AgO₈TeZr₂ in C2/m | DFT-r2SCAN | mean Bader charge (Ag): 1.10 e | mean Bader charge (Zr): 2.71 e | mean Bader charge (Te): 3.52 e | mean Bader charge (O): -1.25 e
Sr4Ir3C5 in C2/m | DFT-r2SCAN | mean Bader basin volume (Sr): 18.9 Å³ | mean Bader basin volume (Ir): 26.2 Å³ | mean Bader basin volume (C): 15.0 Å³
Ga₂NbRh₅Y₂ in P4/mbm | DFT-r2SCAN | interband ε2 (3 eV): 16 | interband ε2 (5 eV): 9.7
NNi₂Ti₆ in C2/m | DFT-r2SCAN | quadrupole coupling size (N): 0.117 MHz | highest NQR line (N): 0.115 MHz
AgCaSb₂ in P4/nmm | r2SCAN+rVV10 | electrons per atom (filled shells, Ag 4d): 9.8 | band centre from the Fermi level (filled shells, Ag 4d): -4.88 eV | electrons per atom (filled shells, Sb 5s): 1.8 | band centre from the Fermi level (filled shells, Sb 5s): -9.07 eV | electrons per atom (filled shells, Sb 5p): 3.9 | band centre from the Fermi level (filled shells, Sb 5p): -2.44 eV
V3Zn3C in Fd-3m | DFT-r2SCAN | field gradient Vzz (V): -6.67 ×10²¹ V/m² | field gradient's asymmetry (V): 0.00 | quadrupole coupling size (V): 8.39 MHz | highest NQR line (V): 1.80 MHz | field gradient Vzz (C): -0.35 ×10²¹ V/m² | field gradient's asymmetry (C): 0.00
BaTbMn2O6 in P21/c | r2SCAN+U | volume: 11.6 Å³ per atom
Ga₂In₅Mg₁₂ in C2/m | DFT-r2SCAN | electrons per atom (filled shells, In 5s): 1.5 | band centre from the Fermi level (filled shells, In 5s): -5.43 eV | electrons per atom (filled shells, In 5p): 3.0 | band centre from the Fermi level (filled shells, In 5p): -2.78 eV | electrons per atom (filled shells, Ga 4s): 1.7 | band centre from the Fermi level (filled shells, Ga 4s): -6.17 eV
InMg₂NpO₆ in R3 | r2SCAN shifted to the HSE06 gap | refractive index at long wavelengths: 1.96 | electronic permittivity: 3.85 | refractive index at 589 nm: 2.00 | birefringence at long wavelengths: 0.021 | birefringence at 589 nm: 0.023 | Abbe number: 28
BaO₃ in Aea2 | r2SCAN + spin-orbit coupling | valence spin splitting: 0.00 meV | conduction spin splitting: 0.00 meV | conduction spin splitting coefficient α: 0.06 eV Å
AsNa₂S₃ in C2/m | DFT-r2SCAN | distance to the next valence band: 0.11 eV
CsRbSe in Pnma | r2SCAN+rVV10 | electron density of states mass: 0.28 m_e | effective density of conduction states at 300 K: 3.8e+18 per cm³ | distance to the next conduction band: 0.62 eV | hole mass: 2.4 m_e | hole density of states mass: 2.6 m_e | effective density of valence states at 300 K: 1.1e+20 per cm³
Ir₆MnRu in P6̄m2 | DFT-r2SCAN | formation energy: -0.13 eV per atom
Ba₂Bi₅Pt in I4mm | r2SCAN+rVV10 | permittivity at 633 nm (ε1): -4.5 | permittivity at 633 nm (ε2): 17
Cu2MgSe2 in R-3m | r2SCAN shifted to the HSE06 gap | refractive index at long wavelengths: 2.82 | electronic permittivity: 7.97 | refractive index at 589 nm: 3.04 | birefringence at long wavelengths: 0.089 | birefringence at 589 nm: 0.141 | onset of direct absorption at 1 per μm: 1.43 eV
Fe₃Ga₃Mn₂ in Pmmm | DFT-r2SCAN | shear modulus: 56.9 GPa | Young's modulus: 146 GPa | Poisson ratio: 0.29 | density: 7.80 g/cm³ | hydrostatic bulk modulus: 114 GPa | universal anisotropy index: 3.2
Li6PaO6 in R-3m | DFT-r2SCAN | states at the Fermi level per eV per atom of its element (Pa 6d): 0.008 | states at the Fermi level per eV per atom of its element (Pa 5f): 0.19 | states at the Fermi level per eV per atom of its element (O 2p): 0.36
BiO₆Ru₂ in P3̄1m | DFT-r2SCAN | electron density of states mass: 2.4 m_e | effective density of conduction states at 300 K: 9.2e+19 per cm³ | distance to the next conduction band of its spin: 0.00 eV | hole mass: 11 m_e | hole density of states mass: 19 m_e | effective density of valence states at 300 K: 2.1e+21 per cm³
Mg₇Pt₄Y₃ in C2/m | DFT-r2SCAN | formation energy: -0.78 eV per atom
Y5Sb4S in Immm | r2SCAN+rVV10 | plasma frequency: 3.04 eV | rms Fermi velocity: 6.52 ×10⁵ m/s | resistivity times mean free path: 36.2 ×10⁻¹⁶ Ω m² | lowest plasma frequency: 2.58 eV | highest plasma frequency: 3.26 eV | resistivity times mean free path along best axis: 31.6 ×10⁻¹⁶ Ω m²
beta′-lithium nickel phosphate | r2SCAN+U | hole mass (along a): 1.1 m_e | hole mass (along c): 2.3 m_e | hole mass (along b): 2.6 m_e
CaGa₄Rh in Cmcm | DFT-r2SCAN | volume: 18.1 Å³ per atom
Au₅Ba₈Sr in C2/m | DFT-r2SCAN | resistivity times mean free path along worst axis: 49.3 ×10⁻¹⁶ Ω m² | spin polarisation of current: -4 %
Nb₃V₂W₃ in Immm | DFT-r2SCAN (remark: metallic, and in good metals electrons carry most of the heat) | bulk over shear modulus: 2.78 | longitudinal sound speed: 5.25 km/s | transverse sound speed: 2.59 km/s | mean sound speed: 2.91 km/s | Debye temperature: 344 K | minimum lattice thermal conductivity: 0.91 W/(m K)